Simulation summary

HISS+SOC predicts that Cd2Zn2Se3Te(11-20) surface in No. 160 (10.5 Å slab) has a valence band maximum below the vacuum level of 6.08 eV.
TASK gives Li4SeO5(001) surface in No. 15 (3.9 Å slab) a valence band maximum below the vacuum level of 5.50 eV.